1. a-In-Ga-O (cation ratio In:Ga = 1:2), Ga atom (bonded to 5 O; 3.46 Å from the defect) at interstitial H (charge -1; as H on metal; nearest metals Ga at 1.5 Å, In at 3.0 Å, In at 3.0 Å, Ga at 3.1 Å and Ga at 3.2 Å): r2SCAN (remark: such values missed their lab check; a learned potential made the glass; usually not the lowest form at this charge) quadrupole interaction constant C_Q of the ⁷¹Ga nucleus -23.0 MHz, electric field gradient asymmetry parameter 0.35
2. hydroxylated α-cristobalite SiO₂(101) surface with a single-silanol density of 4.9 OH/nm², etch step (*O)2(*S)SiF + HCl(g) → (*O)(*S)SiClF + *OH (HCl breaking the Si-O back bond; S in place of one of the site's O neighbours), 1.63 nm² cell: r2SCAN+rVV10 transition-state Bader charge of the reacting O atom -1.53 e, transition-state Bader charge of the reacting Si atom 3.16 e, transition-state Bader charge of the reacting Cl atom -0.72 e, transition-state Bader charge of the reacting H atom 0.64 e
3. W(C₂H₅)F₂ on W(110): rev-vdW-DF2 (remark: this method missed its lab check) formation energy relative to W(s), CH₄(g), HF(g) and H₂(g) -1.17 eV
4. gas-phase negative ion formation via e⁻ + CH₂BrI → CH₂Br⁻ + I: PBE0-D3(BJ)//ωB97X-D3(BJ) (remark: not checked against measurements) thermochemical threshold at 0 K 1.39 eV